Calculated properties

Q: What does GGA-PBEsol give for CuSrSeF (P4/nmm)?
A: The elastic constant C33 is 85.16 GPa, the elastic constant C44 is 30.38 GPa, the Poisson's ratio (Hill average) is 0.306, the longitudinal speed of sound in a polycrystal is 4.290 km/s, the transverse speed of sound in a polycrystal is 2.267 km/s and the elastic Debye temperature is 289.8 K.

Task: estimate the r²SCAN result for Pd2Ta (I4/mmm).
Answer: density of states within about 0.2 eV of the Fermi level 0.434 states/eV per atom, mean Fermi velocity 4.631 10⁵ m/s, Drude plasma energy (mean over directions) 4.265 eV, Drude plasma energy (in the basal plane) 4.303 eV, Drude plasma energy (along c) 4.187 eV and resistivity times mean free path, ρλ (mean over directions) 14.86 10⁻¹⁶ Ω m²

Q: What does r²SCAN give for Pd2VNb (P4/mmm)?
A: The volume is 15.0 Å³/atom.

Q: What does r²SCAN give for TaNbCo3Ag (R3m) (on the lattice of TaNbCo3Cu)?
A: The lowest optical phonon at the zone centre (negative if imaginary) is -106.9 cm⁻¹.

Q: What does r²SCAN+SOC give for SrP3 (C2/m) (remark: doubtful: it includes the strain energy of another functional's geometry)?
A: The energy of formation is -0.78 eV/atom.

Q: What does PET-OMAD-S (machine-learned potential) give for AlTiW2 (P42/mmc)?
A: The lowest optical phonon at the zone centre (negative if imaginary) is 91.01 cm⁻¹.

Task: estimate the HISS result for Cu4FeS4 (I-42m) (+3% [001] uniaxial strain).
Answer: volume 17.3 Å³/atom

Task: estimate the r²SCAN result for BaAgZn2 (R3m).
Answer: density of states within about 0.2 eV of the Fermi level 0.548 states/eV per atom, mean Fermi velocity 5.742 10⁵ m/s, Drude plasma energy (mean over directions) 5.033 eV, Drude plasma energy (in the basal plane) 5.886 eV, Drude plasma energy (along c) 2.588 eV and resistivity times mean free path, ρλ (mean over directions) 15.43 10⁻¹⁶ Ω m²

Task: estimate the HSE result for ZrNa2Cs2S3Se (P1).
Answer: calculated band gap 3.87 eV

Task: estimate the MACE-MPA-0 (machine-learned potential) result for Ga5Zn3 (R-3m).
Answer: lowest optical phonon at the zone centre (negative if imaginary) -27.95 cm⁻¹

Q: What does r²SCAN give for AlZn2LiLa (Imm2) (in the LaPdZn2Al lattice)?
A: The mean distance to the nearest neighbour is 2.695 Å and the mean distance from the Li site to its 5 nearest neighbours is 2.585 Å.

Q: What does GGA-PBEsol give for Ga3InCo2Fe (C2/m) (remark: doubtful)?
A: The volume is 13.8 Å³/atom.

Q: What does GGA-PBEsol give for Ca2MnNi2 (C2/m)?
A: The energy of formation is 0.01 eV/atom.

Q: What does GGA-PBEsol give for EuLaPo2 (P4/mmm) (shear strain of +1.5% between the [001] and [100] directions)?
A: The density of states within about 0.2 eV of the Fermi level is 0.508 states/eV per atom, the mean Fermi velocity is 5.363 10⁵ m/s, the spin polarisation near the Fermi level is 15.69 %, the largest spin moment on one atom is 6.885 μB, the energy relative to the unstrained cell is 0.286 meV/atom and the shear stress is 0.173 GPa.

Q: What does HISS give for SnInAu (P42/mmc)?
A: The calculated band gap is 0.00 eV.

Q: What does DFT-LDA give for CdMnTe2 (Pmm2) (remark: not the ground state)?
A: The net moment is 1.25 μB/atom.